Within LDA on r2SCAN+rVV10 geometries, a freestanding (-111)-oriented monoclinic Hf0.5Zr0.5O2 (P21/c) thin film with a thickness of 6 cation layers (alternating Hf and Zr planes, bare surfaces) (remark: not checked against measurements) is found to have a surface formation energy (mean of both faces) of 1.34 J m⁻², an energy above the bulk monoclinic (P21/c) polymorph of 306.4 meV per cation and a magnitude of the vacuum-level step across the film of 0.01 eV. Within LDA on r2SCAN+rVV10 geometries, a freestanding (-101)-oriented monoclinic ZrO2 (P21/c) thin film with a thickness of 8 cation layers (after in-plane lattice relaxation, areas referred to the as-cut slab, bare surfaces) (remark: not checked against measurements) is found to have a surface formation energy (mean of both faces) of 1.49 J m⁻², an energy above the bulk monoclinic (P21/c) polymorph of 411.2 meV per cation and a magnitude of the vacuum-level step across the film of 0.01 eV.